Simulation summary

alpha-cristobalite SiO2 (101) surface, single silanol coverage 4.9 /nm², reaction O-SiCl3* + H2O → O-SiCl2(OH)* + HCl (co-reactant's ligand exchange; following O-H* + SiCl4 → O-SiCl3* + HCl; the grafted Si is bonded to one O of the surface), 1.63 nm² slab cell / transition-state theory on RPBE//r2SCAN+rVV10 (remark: r2SCAN+rVV10 missed its lab check on barriers; a higher saddle may lie on the way) / log₁₀ of the rate of crossing the barrier from the gas, per free site, in s⁻¹, at p = 1 Torr and T = 100 °C -9.4 / log₁₀ of the rate of crossing the barrier from the gas, per free site, in s⁻¹, at p = 1 Torr and T = 200 °C -7.3 / log₁₀ of the rate of crossing the barrier from the gas, per free site, in s⁻¹, at p = 1 Torr and T = 300 °C -6.0 / log₁₀ of the rate of crossing the barrier from the gas, per free site, in s⁻¹, at p = 1 Torr and T = 400 °C -5.1 / log10 of the rate constant in s⁻¹ from the adsorbed state at 100 °C -2.9 / log10 of the rate constant in s⁻¹ from the adsorbed state at 200 °C 0.0
Li+V co-substituted rocksalt AlN (cation-site fractions: 4.17% Li, 4.17% V), 0 GPa, Al44Li2V2N48 quasirandom supercell, single configuration / HSE06 on r2SCAN+rVV10 geometries (remark: the same calculation in r2SCAN+rVV10 missed its lab check) / energy above the wurtzite phase 245.1 meV per formula unit
In1 Mg3 [P63/mmc, No. 194], r²SCAN geometry / r2SCAN / ballistic conductance per unit area across the (0001) plane 0.730 ×10¹⁵ S/m² / ballistic conductance per unit area across the (10-10) plane 0.686 ×10¹⁵ S/m² / ballistic conductance per unit area across the (11-20) plane 0.705 ×10¹⁵ S/m² / ballistic conductance per unit area across the (10-11) plane 0.731 ×10¹⁵ S/m²
tetragonal pentamolybdenum trisilicide, r²SCAN geometry / r2SCAN + Boltzmann transport with a constant relaxation time (remark: this method missed its lab check on Hall coefficients for a constant mean free path) / weak-field ordinary Hall coefficient at 295 K with the magnetic field along the a axis -1.20 ×10⁻¹⁰ m³/C / low-field ordinary R_H (295 K, H ∥ c) 2.15 ×10⁻¹⁰ m³/C / direction-averaged initial slope dρ_H/dB of the ordinary Hall resistivity at 295 K (negative if electron-like) -0.085 ×10⁻¹⁰ m³/C
InGaZnO4 in the amorphous phase, O atom (of a hydroxyl; neighbours In at 2.14 Å (which has 6 O), Zn at 2.21 Å (6 O); H at 0.981 Å; 0.98 Å from the defect) at interstitial H (charge +1; as a hydroxyl; nearest metals Zn at 2.5 Å, Zn at 2.5 Å, In at 2.6 Å, In at 2.8 Å and In at 3.1 Å) / r2SCAN ΔSCF (remark: a learned potential made the glass; includes a lasting rearrangement of the glass; without the cell's charged background, about 0.2 eV higher per unit of positive charge) / O 1s chemical shift in binding energy, referenced to the average of all O sites in the defect-free film 0.80 eV
free-standing (001) slab of monoclinic (P21/c) HfO2 with 6 cation layers, 26 Å² surface cell, 1 × (one O swapped for 2 F) on each of the top and bottom faces / LDA on r2SCAN+rVV10 geometries (remark: not checked against measurements) / E_surf (mean of both faces, relative to the crystal and free HF and H2O at 0 K) 0.10 J m⁻² / energy with respect to the bulk monoclinic (P21/c) phase and isolated HF and H2O molecules at 0 K 27.9 meV per cation / reaction energy relative to the bare film per O replaced by 2 F, consuming HF and releasing H2O (negative if favorable) -3.104 eV / abs(E_vac(top face) − E_vac(bottom face)) 0.00 eV
Mg/Ti co-substituted wurtzite AlN with cation-site fractions of 16.7% Mg and 16.7% Ti, (0001) film, -3% biaxial strain, one Al32Mg8Ti8N48 SQS, single-domain / LDA (remark: the same calculation in r2SCAN+rVV10 missed its lab check) / effective thin-film piezoelectric coefficient d33,f (substrate-clamped, along the surface normal) 3.68 pm/V
As diffusion along the Σ5(210)[001] STGB in fcc Cu / RPBE (remark: the same calculation in r2SCAN missed its lab check) / energy of substitutional As relative to the lowest-energy As configuration there 0.00 eV / energy difference between the substitutional As–vacancy pair on Cu sites and the most stable state of As there 0.34 eV / energy of interstitial or interstitialcy As above the most favourable As configuration there 0.28 eV